First-principles data

Compound, Space group, Case, Theory, Remark, Result
RbIF6, R-3m, -, AM05, -, theoretical minimum direct band gap 3.915 eV
Sn4H6Cl10Ge4, P-1, -, optB88-vdW, doubtful: it includes the strain energy of another functional's geometry, enthalpy of formation -0.5 eV per atom
GaAl5P5Sb, P3m1, -, DFT (PBEsol), -, theoretical E_g 0.0 eV
YW₄Cu₃O₁₂, Im3̄, -, r2SCAN meta-GGA, -, mean atomic volume 11 Å³/atom
COS, R3m, at 1 GPa, HSE06+D3, -, theoretical E_g 5.9 eV
CaPbMo2O8, I-4, -, BEEF-vdW, -, effective mass of electrons 2.21 m₀
ordered AlP₀.₈Sb₀.₂, R3m, +0.75% uniaxial strain along [0001], HSE06 hybrid DFT, -, "theoretical minimum direct band gap 1.469 eV; strain energy E_s 0.536 meV/atom; σ (uniaxial, tension positive) 1.108 GPa"
Ga₂Al₆N₄Sb₃As, Cm, -, DFT-LDA, -, D(E) averaged from about 0.4 eV below to about 0.4 eV above E_F 0.251 states/eV per atom
CaMgSc₈Cd₂Zn₄, P2/m, -, r2SCAN meta-GGA, -, enthalpy of formation -0.2 eV per atom
In₂SnS₅, P1, -, TM, doubtful: it includes the strain energy of another functional's geometry, enthalpy of formation -0.5 eV per atom
ScTi₂Cr₃, P4/mmm, +1.2% biaxial strain in the (001) plane, DFT (PBEsol), doubtful, net spin moment 0.0 μB/atom
Ga₂S₂Te, I4₁md, +1% uniaxial strain along [100], LAK, -, theoretical E_g 2.7 eV